First-principles data

| Formula | Space group | System | Functional | Remark | Result |
|---|---|---|---|---|---|
| Ti4TaCo3 | P4/mmm | +1.6% uniaxial strain along [110] | DFT-PBEsol | - | min. optical phonon freq. at Γ (imag. as negative) 64.73 1/cm |
| MgNiO2 | I41/amd | +1% biaxial strain in the (001) plane | rigid-ion Morse (force field) | not the ground state | min. optical phonon freq. at Γ (imag. as negative) 180.5 1/cm |
| tetragonal Ca₃Sc₂O₆ | I4/mmm | - | DFT-HSE06 | - | min. optical phonon freq. at Γ (imag. as negative) -106.4 1/cm |
| trigonal TiMoGeC₃ | P3m1 | under biaxial strain of +1.6% in the (0001) plane, other dimensions fixed | PET-MAD-S 1.6 (machine-learned potential) | - | min. optical phonon freq. at Γ (imag. as negative) 55.72 1/cm |
| orthorhombic Sn₃PbSi₂ | Imm2 | under biaxial strain of +3.6% in the (100) plane, other dimensions fixed | DFT-PBEsol | - | min. optical phonon freq. at Γ (imag. as negative) 34.20 1/cm |
| orthorhombic Ga₃NP₂ | Pmm2 | - | DFT-r2SCAN | - | min. optical phonon freq. at Γ (imag. as negative) 81.84 1/cm |
| rhombohedral AlBN₂ | R3m | 15 GPa | DFT-r2SCAN | - | min. optical phonon freq. at Γ (imag. as negative) 157.9 1/cm; mean phonon thermal conductivity κph at a temperature of 300 K 82.33 W/(m·K); in-plane (⊥ c) lattice thermal conductivity at 300 K 94.62 W/(m·K); orientation-averaged phonon thermal conductivity at 300 K for isotopically pure material 84.55 W/(m·K) |
| monoclinic PbCd₄Te₂Se₃ | Cm | - | DFT-PBEsol | - | min. optical phonon freq. at Γ (imag. as negative) 25.18 1/cm; mean electronic dielectric constant ε∞ 8.538; static refractive index n(0) averaged over directions 2.922 |
| cubic AlCo₂Ga | Fm-3m | - | DFT-HSE06 | - | min. optical phonon freq. at Γ (imag. as negative) 247.0 1/cm |
| HfSeH2 | R3m | -2.25% biaxial strain in the (0001) plane, other dimensions held | rev-vdW-DF2 | - | min. optical phonon freq. at Γ (imag. as negative) 172.3 1/cm |
| tetragonal Ag₂HgSiSe₄ | I-42m | - | DFT-PBEsol | - | min. optical phonon freq. at Γ (imag. as negative) 18.14 1/cm |
| rhombohedral CsNbCl₆ | R-3 | 8 GPa | DFT (LDA) | - | min. optical phonon freq. at Γ (imag. as negative) 89.02 1/cm |